Ti3W (P21/m), (20-3) surface / DFT (r2SCAN) / vacuum work function 3.39 eV
Cd3O2(SO4) (P-1, No. 2) / hybrid DFT (HSE06) / calculated band-gap energy 3.16 eV
RbMoO2(AsO4) (Fddd, No. 70) / hybrid DFT (HSE06) / calculated band-gap energy 4.28 eV
YMoN2 (P2/c, No. 13) / hybrid DFT (HSE06) / calculated band-gap energy 1.17 eV
MgAlSiN3 (Cc, No. 9) / DFT (r2SCAN) / mass density 3.20 g/cm^3 / decomposition energy ΔEd (compound minus competing phases) 55 meV atom⁻¹ / atomization energy per atom 5.46 eV atom⁻¹
(011)-oriented Sr2CuGeSi2 surface (Fmmm, No. 69) / DFT (r2SCAN) / vacuum work function 2.34 eV
Bi2TiO5 (Pnma, No. 62) / DFT (r2SCAN) / calculated smallest direct band-gap energy Eg,dir 3.18 eV
In2BiAs (I-42d, No. 122) / DFT (r2SCAN) / formation energy per atom -0.22 eV atom⁻¹
PdNb31N32 (Pm-3m, No. 221) / DFT (r2SCAN) / net spin moment 0.00 μB/atom
Mn3Ni (P63/mmc, No. 194) / DFT (r2SCAN) / bulk modulus K 113 GPa
Bi3SbTe6 (P21/m, No. 11), point defect Ag_i / the study of a defect (r2SCAN+rVV10, against HSE06's band edges) / defect formation energy at mid-gap under the most favorable growth conditions 0.06 eV / interstitial formation energy at mid-gap (elemental reference) 0.05 eV
LiCuAl2Te4 (I-4, No. 82) / DFT (r2SCAN) / average volume per atom 28.5 Å³ per atom
(221)-oriented B2 TiIr surface / r2SCAN+rVV10 / vacuum work function 4.07 eV
Al35NbN36 (P3m1, No. 156) / DFT (r2SCAN) / bulk modulus K 208 GPa
(100)-oriented Gd3BiO3 surface (C2/m, No. 12) / r2SCAN+rVV10 / specific surface energy 0.89 J m⁻²
(102)-oriented RbCu4Se3 surface (P4/mmm, No. 123) / DFT (r2SCAN) / adsorption energy of intact N2 (r²SCAN) -0.10 eV